First-principles data

RPBE//r2SCAN+rVV10 run on bare C54-TiSi2(001), etch step NF3(g) → 3 F (each on 1 Ti) + N (on 2 Si and 1 Ti) (NF3 breaking its N-F bond), 1.57 nm² cell (remark: not checked against measurements; other bonds change too; the surface is metastable, as it has a lower form) finished: reaction energy (from the separated reactants to the product) = -11.71 eV
r2SCAN+rVV10 run on 4H-SiC(0001) with each outermost Si atom capped by a single OH, reaction O-H* + SiMe3(NMe2) → O-SiMe3* + HNMe2 (SiMe3(NMe2) = (dimethylamino)trimethylsilane), 0.98 nm² cell (remark: not checked against measurements; on the hexagonally stacked one of this polytype's two terraces) finished: reaction energy (from the separated reactants to the adsorbed products) = -0.80 eV, reaction energy (from the separated reactants to the separated products) = -0.40 eV, desorption energy of the gaseous product = 0.39 eV
r2SCAN+rVV10//rev-vdW-DF2 run on ALD surface step Ti(CH3)Cl3* + H* → TiCl3* + CH4* on the Al-terminated γ-TiAl(110) slab (remark: this method puts whole depositions too far uphill; the energy of spin polarization is rev-vdW-DF2's; the slab's lower magnetic state isn't used) finished: reaction energy (each species adsorbed separately) = 0.43 eV
optB88-vdW//r2SCAN+rVV10 run on bare (110) face of tungsten, reaction Zr(NMe2)4 → Zr(NMe2)3* + NMe2* (Zr(NMe2)4 = tetrakis(dimethylamido)zirconium) at a full inhibitor layer of acetylacetone (enol) (bound by Hacac → C5H7O2* + ½ H2; 2.7 per nm²), 1.48 nm² cell (remark: not checked against measurements; the inhibitors move aside, over an unknown barrier) finished: reaction energy (from the separated reactants to the adsorbed products) = 1.23 eV
RPBE//rev-vdW-DF2 run on dissociation of adsorbed AlHI2 into AlI2* and H* on Al-terminated θ-CuAl2(001) (remark: this method puts whole depositions too far uphill) finished: reaction energy (each species adsorbed separately) = 0.04 eV
rev-vdW-DF2 run on CH3CCH* → CH3CC* + H* on Ni(111) (remark: not checked against measurements) finished: reaction energy (each species adsorbed separately) = 0.26 eV
r2SCAN+rVV10//rev-vdW-DF2 run on the reaction SiCl3CH2CHCH2* → SiCl2CH2CHCH2* + Cl* on Si-terminated NiSi2(111) (remark: not checked against measurements) finished: reaction energy (each species adsorbed separately) = -0.95 eV
r2SCAN+rVV10//rev-vdW-DF2 run on MoBr4* dissociation to MoBr3* + Br* on N/Mo(110) with 8.0 N atoms/nm², 1.12 nm² cell (remark: this method puts whole depositions too far uphill; the layer rearranges into a higher form than its reference, and a lower one may exist; an adsorbed state may be short-lived; it may split as it lands) finished: reaction energy (each species adsorbed separately) = -0.25 eV